Computed values

Q: What does r²SCAN+rVV10 give for FeNbTe3 (P2_1/m)?
A: The volume per atom is 26.8 Å3/atom.